Calculated properties

## HfSSe, sheet
r²SCAN results
remark: doubtful
conduction band minimum below the vacuum level: 5.01 eV

## BiSbSe2Te, sheet, +3% biaxial strain in its plane
GGA-PBE results
conduction band minimum below the vacuum level: 5.17 eV

## ordered Mg0.5Cd0.5Cl2, 2D sheet, -1% uniaxial strain in its plane, at right angles to a shortest lattice vector
HSE06@PBE results
conduction band minimum below the vacuum level: 3.07 eV

## Sb2Te3, sheet
HSE results
conduction band minimum below the vacuum level: 4.00 eV